First-principles data

At the DFT (r2SCAN) level, Pd4Sn3Ge (space group Pm) shows a D(EF) with spin-orbit interaction of 0.27 per eV per atom.
At the r2SCAN+U level, monoclinic Cs2PuBr5Cl (space group Cm, No. 8) shows a net spin moment of 0.00 μ_B/atom.
At the DFT (r2SCAN) level, orthorhombic TaV4Al3 (space group Pmmm, No. 47) shows a PDOS(EF) of tantalum 5d orbitals per eV per atom of Ta of 0.60, a PDOS(EF) of vanadium 3d orbitals per eV per atom of V of 0.72 and a PDOS(EF) of aluminum 3p orbitals per eV per atom of Al of 0.12.
According to DFT (r2SCAN), tetragonal Hf4WZn3 (space group P4/mmm, No. 123) has an ε1 at 633 nm of 5.6 and an ε2 at 633 nm of 21.
According to DFT (r2SCAN), triclinic Sc4ZrIn2 (space group P-1, No. 2) has a mean atoms-in-molecules (AIM) basin volume for Sc of 16.1 Å3, a mean atoms-in-molecules (AIM) basin volume for Zr of 26.4 Å3 and a mean atoms-in-molecules (AIM) basin volume for In of 36.3 Å3.
At the r2SCAN+rVV10 level, Sr2Au3ZnSb4 (space group P-4m2) shows a D(EF) with spin-orbit interaction of 0.21 per eV per atom.
According to DFT (r2SCAN), monoclinic Cs7Mg6F19 (space group C2/m, No. 12) has a distance to the convex hull of 0.0 meV per atom, a cohesive energy per atom of 4.46 eV atom⁻¹ and a ρ of 4.37 g/cm3.
At the DFT (r2SCAN) level, monoclinic CsLi2(OH)3 (space group P21/m, No. 11) shows a bulk elastic modulus of 28 GPa.